r²SCAN gives Al8Cr4Tm [#139] a bulk modulus of 99 GPa. r2SCAN+rVV10 gives ordered InTe0.75Se0.25 [#13] a bulk modulus of 52 GPa. r2SCAN+rVV10 predicts that AgCu3In4Te8 [P1] has a bulk modulus of 50 GPa. r2SCAN+rVV10 predicts that Ca2CdSb2 [Pnma] has a bulk modulus of 38 GPa. r2SCAN+rVV10 gives In2BaSe2S2 [#66] a bulk modulus of 33 GPa. r²SCAN gives Al4Pd8Y [#139] a bulk modulus of 150 GPa. r²SCAN predicts that In4IrNiSc2 [#38] has a bulk modulus of 105 GPa. r²SCAN gives ordered Sc0.25Al0.75N [#8] a bulk modulus of 187 GPa. r²SCAN gives Ba8SrPt4 [C2/m] a bulk modulus of 19 GPa. r²SCAN gives CaMg2Au2Zn2 [R-3m] a bulk modulus of 61 GPa. r²SCAN gives NiHfGe2 [#129] a bulk modulus of 136 GPa. r2SCAN+rVV10 predicts that InRbS2 [#15] has a bulk modulus of 30 GPa. r²SCAN gives Ta4GeB [P4/mcc] a bulk modulus of 232 GPa. r²SCAN predicts that HfP2 (hafnium diphosphide) [#62] has a bulk modulus of 137 GPa. r2SCAN+rVV10 gives ordered W0.5Mo0.5Se2 [#164] a bulk modulus of 51 GPa. r²SCAN gives Al8WHf3 [#160] a bulk modulus of 139 GPa. r²SCAN predicts that ZnFe4 [#69] has a bulk modulus of 152 GPa. r²SCAN predicts that AuIrZr2 [#38] has a bulk modulus of 165 GPa. r²SCAN gives SnAu3Sc4 [#166] a bulk modulus of 88 GPa. r2SCAN+rVV10 predicts that MgCa3P [#11] has a bulk modulus of 32 GPa. r²SCAN gives AuAs2Te [P2/m] a bulk modulus of 71 GPa. r²SCAN gives Pd2Cu3 [C2/m] a bulk modulus of 171 GPa. r²SCAN predicts that NiCa2N2 [#139] has a bulk modulus of 93 GPa. r²SCAN predicts that AgPd3Ca2As4 [#115] has a bulk modulus of 94 GPa. r²SCAN predicts that ZnNa2GeS4 [#82] has a bulk modulus of 36 GPa. r²SCAN predicts that NbSiSb [#129] has a bulk modulus of 142 GPa. r²SCAN gives full-Heusler GaNbRu2 a bulk modulus of 252 GPa. r²SCAN predicts that PtIrMoV [#47] has a bulk modulus of 299 GPa. r²SCAN predicts that ZnAu4Pd [#12] has a bulk modulus of 153 GPa. r²SCAN predicts that AuSc6Sb2 [#189] has a bulk modulus of 79 GPa. r²SCAN predicts that ordered Ba0.5Sr0.25Ca0.25 [#216] has a bulk modulus of 11 GPa. r²SCAN predicts that Rh3MnTi2 [#123] has a bulk modulus of 190 GPa.